Calculated properties

When Ga on Al's site next to Mg on Al's site in wurtzite AlN (P63mc) (charge 0, spin 1/2, about Cs symmetry, nucleus: N with 3 Al at 1.84 to 1.88 Å and 1 Mg at 1.99 Å, 3.31 Å from the atom with the most spin, mean of 2 alike) is calculated with PBEsol on HSE06 geometries (remark: the sign means little, as η is near 1), the quadrupole coupling eQVzz/h of ¹⁴N is 0.56 MHz.
When B on N's site next to B on N's site in h-BN (P63/mmc) (at the measured lattice, charge +1, spin 1/2, about Cs symmetry, nucleus: N with 3 B at 1.40 to 1.42 Å, 2.51 Å from the atom with the most spin) is calculated with r2SCAN on HSE06 geometries, the quadrupole coupling eQVzz/h of ¹⁴N is 1.55 MHz and the net spin on the atom (in its Voronoi cell) is 0.089 electrons.